{"compound": "bare tetragonal SrTiO3(001), TiO2-ended", "system": "recoil ejection of O from the surface, kick along the outward normal to the O atom, which has 2 O-Sr and 2 O-Ti bonds to the surface and is outermost, 1.21 nm² cell at 0 K, one trajectory after a recoil of 10.23 eV", "method": "r2SCAN molecular dynamics", "magnetisation integrated within the O's atomic spheres at t = 54.08 fs [μB]": 1.14, "magnetisation integrated within the O's atomic spheres at t = 69.53 fs [μB]": 1.26}